When a Ga atom (bonded to 4 O; 2.90 Å from the defect) at interstitial H (charge -1; as H on metal; nearest metals Ga at 1.7 Å, Zn at 1.8 Å, Ga at 2.9 Å, Zn at 2.9 Å and Ga at 3.2 Å) in amorphous InGaZnO4 (a-InGaZnO4) is calculated with r2SCAN (remark: not checked against measurements; a learned potential made the glass; usually not the lowest form at this charge; without the cell's charged background, about 0.2 eV higher per unit of positive charge; with the core hole its sign may differ), the Ga 1s binding energy shift without final-state effects, relative to the Ga average in the defect-free film is 0.04 eV and the change in the atom's initial-state Ga 1s binding energy on introducing the defect is -0.02 eV.